First-principles data

* orthorhombic LiSm2YTe5 (lithium samarium yttrium telluride) in Cmc21: r2SCAN+rVV10 formation energy -1.60 eV/atom
* triclinic Ca-Sc-Mn compound CaSc5Mn3 in P1: r²SCAN formation energy 0.05 eV/atom
* MnFeO3 in Ibca: r2SCAN+U formation energy -1.84 eV/atom
* hexagonal GdCu3O3 (gadolinium copper oxide) in P63/mmc: r²SCAN formation energy -1.34 eV/atom